strontium metaniobate (P6₃/mcm) by r2SCAN meta-GGA → 4d-projected electron count per Nb site in the occupied bands 2.5, Nb 4d-band center vs. VBM (occupied states) -3.36 eV, 2p-projected electron count per O site in the occupied bands 4.9, O 2p-band center vs. VBM (occupied states) -1.79 eV
Y₆GeP₂S₃ (C2/m) by r2SCAN meta-GGA → cell volume per atom 22.6 Å³/atom
ScRhCuIn (F4̄3m) by r2SCAN meta-GGA → DOS(E_F) 0.53 per eV per atom
C₁₃H₉BCl₃N (P1̄) by r²SCAN+rVV10 → single-crystal elastic constant C24 1.9 GPa, single-crystal elastic constant C25 -1.1 GPa, single-crystal elastic constant C26 -1.7 GPa, single-crystal elastic constant C34 -1.6 GPa, single-crystal elastic constant C35 2.0 GPa, single-crystal elastic constant C36 1.5 GPa